According to DFT (r2SCAN), CoRh2Zn (I-4m2) (remark: the magnetic order is undecided) has a magnetic moment of 0.79 μB/atom. According to DFT (r2SCAN), Nd3Gd(BO3)4 (P1) has a formation energy from the elements of -3.29 eV atom⁻¹. At the DFT (r2SCAN) level, Li2SmCuAs2 (P3m1) shows a formation energy from the elements of -1.01 eV atom⁻¹. At the DFT (r2SCAN) level, Ba3WO5I2 (Imm2) shows a formation energy from the elements of -2.65 eV atom⁻¹. According to HSE06+D3, BaSeO3 (P21/m) has a magnetic moment of 0.00 μB/atom. According to DFT (r2SCAN), NaAu(SO4)2 (P21/c) (remark: without LO-TO splitting) has a highest Γ-point phonon frequency of 1364 cm^-1. According to DFT (r2SCAN), Sc2Ti2O7 (C2/m) has a formation energy from the elements of -3.54 eV atom⁻¹. According to r²SCAN+rVV10, CsICl2 (R-3m) has a calculated lowest direct bandgap of 2.74 eV. According to DFT-PBEsol, ThTe (P63/mmc) has a line resistivity at 8 nm linewidth and 300 K (square cross-section) of 31.8 uOhm cm. According to r²SCAN+rVV10, CaMg5Sb2As2 (P-3m1) has a volumetric mass density of 3.77 g cm⁻³, an energy relative to competing phases of 32 meV/atom and a cohesive energy of 3.10 eV atom⁻¹. According to DFT (r2SCAN), SrIrSb (I41md) has a magnetic moment of 0.00 μB/atom. According to DFT (r2SCAN), Be2B2O5 (I-42m) has a volumetric mass density of 2.27 g cm⁻³, an energy relative to competing phases of 103 meV/atom and a cohesive energy of 6.45 eV atom⁻¹. According to r²SCAN+rVV10, Tl2Sn2Te3 (C2/m) has a magnetic moment of 0.00 μB/atom. According to DFT (r2SCAN), Na2S5 (R-3) has a magnetic moment of 0.00 μB/atom. According to r²SCAN+rVV10 with independent particles and HSE06's gap, Ra2MgCl6 (Fm-3m) (gap: HSE06, wavelength: 589, thickness: 500) has an ion-clamped dielectric constant within the independent-particle approximation (IPA) of 3.27. According to a learned potential, which relaxed it where DFT didn't, PtCuB (Cmmm) has a volume of the structure optimised with an ML potential alone of 12.90 Å³/atom, a formation energy E_f from a purely MLIP-based relaxation of 0.030 eV atom⁻¹ and a distance to the convex hull for the structure optimised solely with a machine-learnt potential of 184 meV/atom.